| compound | system | method | result |
|---|---|---|---|
| gaseous TeCl(OtBu) | name: (tert-butoxo)chlorotellurium | ωB97M-V//ωB97X-D3(BJ) | proportion of Te 5p character in the vertically ionised molecular orbital 80 %; proportion of Cl 3p character in the vertically ionised molecular orbital 10 %; proportion of O 2p character in the vertically ionised molecular orbital 5 %; RMS radius of the orbital vacated by vertical ionization 1.8 Å |
| gaseous Te(NH2)(OtBu) | name: amido(tert-butoxo)tellurium | ωB97M-V//ωB97X-D3(BJ) | proportion of Te 5p character in the vertically ionised molecular orbital 88 %; proportion of O 2p character in the vertically ionised molecular orbital 6 %; RMS radius of the orbital vacated by vertical ionization 1.7 Å |